Simulation summary

According to r2SCAN+rVV10, Sn(NMe2)4 adsorbed on hydroxylated monoclinic HfO2(-111), with 2.3 terminal OH, 2.3 bridging OH and 2.3 H2O per nm² (intact molecule, surface coverage 0.76 nm^-2) (remark: at best metastable, as a reacted form is lower in r2SCAN+rVV10; a bond of the surface opens) has a shortest bond from adsorbate N to surface Hf of 2.37 Å, a shortest bond from adsorbate Sn to surface O of 2.43 Å, a shortest hydrogen bond (O-H···N, from the surface's H to the acceptor) of 1.85 Å, a largest change in Sn-N bond length on adsorption of 0.152 Å, a largest change in C-N bond length on adsorption of 0.031 Å and a largest change in C-H bond length on adsorption of -0.017 Å.